First-principles data

formula, space group, system, method, remark, result, experiment
orthorhombic Ba2 Ir1 O3, "Immm, no. 71", -, r2SCAN meta-GGA, -, elongation of the equilibrium crystal habit 1.01; Wulff shape flatness 1.382; fraction of the Wulff shape covered by the predominant {hkl} family 63 %; area-averaged γ of the equilibrium crystal shape (ECS) 0.70 J m-2; ΔE_f (5 nm particle) -2.017 eV per atom; equilibrium morphology sphericity 0.88, -
monoclinic tridymite (SiO2), Cc, (10-1) surface, r2SCAN meta-GGA, may be polar, surface energy 2.22 J m-2, SiO2 (phase not stated): mean surface energy = 0.287 J/m²
Hf2Al, I4/mcm, (332) surface, r2SCAN meta-GGA, -, surface energy 2.02 J m-2, -
Ni3Pd4, C2/m, -, r2SCAN meta-GGA, -, net magnetic moment μ 0.56 μB/atom, -
Ag2In2Se3S, C2, interstitial H, a hydrogen-like model (on r2SCAN+rVV10's band mass), a hydrogen-like estimate, HSE06 donor charge transition level below the conduction band minimum 0.01 eV; HSE06 energy separation between the deepest defect level and the nearest band edge 0.01 eV, -
tetragonal Ag1 Cd1 Cu1 Se4 Sn1, "I-4, no. 82", -, HSE06 hybrid DFT, -, calculated energy band gap 0.72 eV, -
rhombohedral Ga2 O6 Sr3, "R-3, no. 148", -, HSE06 hybrid DFT, -, calculated min. direct gap 4.48 eV; calculated electronic band gap E_g with SOC included 4.46 eV, -
Pb5Bi4, C2/m, -, HSE06 with spin-orbit coupling, -, HSE06 band gap reduction due to spin-orbit coupling 0.00 eV, -
orthorhombic Al1 Hf1 Zn1, "Imma, no. 74", (121) facet, DFT (PBEsol), -, electron work function 4.13 eV, -
cubic Au1 Hf3 N1, "Pm-3m, no. 221", -, r2SCAN+rVV10, -, net magnetic moment μ 0.00 μB/atom, -
monoclinic Ca5 Pd2, "C2/c, no. 15", -, r2SCAN meta-GGA, -, formation enthalpy -0.48 eV per atom, -
WRh31, Pm-3m, -, revTPSS, -, formation enthalpy -0.03 eV per atom, -
Sr3Zn2Ga, C2/c, -, r2SCAN meta-GGA, -, formation enthalpy -0.29 eV per atom, -
Nb36MnSi23, Pmm2, (011) surface, r2SCAN meta-GGA, -, surface energy 2.23 J m-2, -
BaCa6O(PO4)4, R-3m, interstitial F, "the study of a defect (r2SCAN, against HSE06's band edges)", -, "defect formation energy (DFE) with E_F at the center of the band gap, under defect-favoring growth conditions 0.95 eV; interstitial formation energy at mid-gap (elemental reference) -3.04 eV", -
Ca2GaSbO6, R-3, -, r2SCAN meta-GGA, -, volume 11.5 Å^3/atom, -
tetragonal Ag16 B8 Ga7 S32 Sb1, "I-4, no. 82", -, r2SCANh, -, net magnetic moment μ 0.00 μB/atom, -
Cu6AlO8, Immm, -, r2SCAN meta-GGA, the magnetic order is undecided, maximum local magnetic moment 0.58 Bohr magnetons; μ_0M_s 0.06 T; magnitude of the spin polarization at the Fermi level 91 %; magnetic energy difference ΔE = E_other − E_FM (lowest-energy other order) -65 meV per magnetic atom, -
monoclinic Cu1 La1 Se1 Te1, "P2_1/c, no. 14", -, DD-r2SCANH with spin-orbit coupling, -, difference between the lowest direct and fundamental band gaps (E_dir − E_g) in DD-r2SCANH 0.00 eV, -
cubic Na1 Pr3 Te4, "Pm-3m, no. 221", -, r2SCAN+rVV10, 4f moments left out, net magnetic moment μ 0.00 μB/atom, -
orthorhombic Cr1 Nb36 Si23, "Pmm2, no. 25", -, r2SCAN meta-GGA, -, mass per unit volume 7.03 g/cc; energy relative to competing phases 54 meV per atom; atomisation energy per atom 6.37 eV per atom; DOS at E_F 0.58 per eV per atom, -
tetragonal Cd1 Mg2 Se5 Zn2, "I-4m2, no. 119", -, r2SCAN+rVV10, -, area-averaged γ of the equilibrium crystal shape (ECS) 0.56 J m-2; fraction of the Wulff shape covered by the predominant {hkl} family 63 %; Wulff shape flatness 1.04; elongation of the equilibrium crystal habit 1; equilibrium morphology sphericity 0.913; ΔE_f (5 nm particle) -0.927 eV per atom, -
WC-type ZrTe, -, (21-31) facet, r2SCAN meta-GGA, -, surface energy 0.95 J m-2, -
tetragonal Al4 Ni1 Zn1, "I4_1/amd, no. 141", "(112) facet, nonmagnetic calculation", r2SCAN meta-GGA, -, electron work function 4.31 eV, -
YZrNi8B2, P6/mmm, -, r2SCAN meta-GGA, -, mean linear thermal expansion coefficient at room temperature within the full quasi-harmonic approximation (r2SCAN) 10.2 ppm/K; fraction of the positive contribution to thermal expansion canceled by modes with negative Grüneisen parameters at room temperature (r2SCAN) 0.00 %, -
tetragonal Nb1 Ni2 Sc1 Sn2, "I-42d, no. 122", "(100) facet, slab: large", the study of adsorption in HSE06+D4 (starting from r2SCAN+rVV10's structures), -, HSE06-D4 adsorption energy of CO -2.33 eV, -
orthorhombic Cu1 Ga3 Sc2, "Pmm2, no. 25", -, r2SCAN+rVV10, -, K_0 99 GPa, -
monoclinic Al2 Au5 Cu5, "C2/m, no. 12", -, r2SCAN meta-GGA, -, r2SCAN-calculated hydrogen adsorption energy ΔE_H -0.23 eV; r2SCAN-calculated sulfur adsorption energy ΔE_S -1.54 eV; r²SCAN adsorption energy difference ΔE_H* − ΔE_S* 1.31 eV, -
Ta6TeSe2, C2/m, -, r2SCAN+D4, -, calculated energy band gap 0.00 eV, -
2H-WS2, "P6_3/mmc, no. 194", bismuth-on-sulfur substitution, "the study of a defect (r2SCAN+rVV10, against HSE06's band edges)", -, "defect formation energy (DFE) with E_F at the center of the band gap, under defect-favoring growth conditions 1.37 eV", -
ThSbSe, P4/nmm, (001) surface, r2SCAN meta-GGA, "on (001), N next to Th, H to Se", DFT-r2SCAN reaction barrier for NH3 dissociation from the adsorbed molecular precursor 1.82 eV; activation barrier E_a for dissociative adsorption of NH3(g) calculated with the r2SCAN functional 0.81 eV; r2SCAN dissociative adsorption energy of NH3 (adjacent fragments) 0.70 eV; NH3 dissociation TS energy (r2SCAN) 0.807 eV, -
rhombohedral Ba2 Br1 Cu1 O2, "R-3m, no. 166", -, r2SCAN meta-GGA, -, mass per unit volume 4.77 g/cc; energy relative to competing phases -33 meV per atom; atomisation energy per atom 4.76 eV per atom, -